1. theta-aluminum oxide, O vacancy (V_O), ground-state configuration in each charge state: HSE06 (remark: not checked against measurements) relaxation volume (charge +2, Fermi level at the valence band top) 1.9 Å³, relaxation volume (charge +2, Fermi level at the conduction band bottom) 16.5 Å³, slope of the formation energy with tensile biaxial strain in the (001) plane (charge +2, Fermi level at the valence band top) 66 meV/%, slope of the formation energy with tensile strain under uniaxial stress along [100] (charge +2, Fermi level at the valence band top) 42 meV/%
2. β-silicon nitride, pair made of C incorporated on the N sublattice and P incorporated on the Si sublattice (C_N–P_Si), ground-state configuration in each charge state: DD-r2SCAN (remark: not checked against measurements) relaxation volume (charge +1, Fermi level at the valence band top) 0.9 Å³, relaxation volume (charge +1, Fermi level at the conduction band bottom) 3.2 Å³